* Cp2MoH2-exposed amorphous HfO₂ (6.7 OH·nm⁻²) carrying O-MoH(C₅H₅)₂* from reaction with O-H*, with H₂ released, reaction MoH(C5H5)2* + H2 → MoH2(C5H5)* + CpH, lateral cell area 1.19 nm², under 10 Pa of gas: transition-state theory on HSE06-D3(BJ)//r²SCAN+rVV10 (remark: not checked against measurements; a lower path may exist; one patch of a glass that a learned potential made; the reference surface relaxed to a lower form; with estimated vibrations) log10 of net reaction events per site per second at 150 °C, disregarding competing reactions -16.0, log10 of net reaction events per site per second at 250 °C, disregarding competing reactions -12.2, log10 of net reaction events per site per second at 350 °C, disregarding competing reactions -9.6, log10 of net reaction events per site per second at 450 °C, disregarding competing reactions -7.6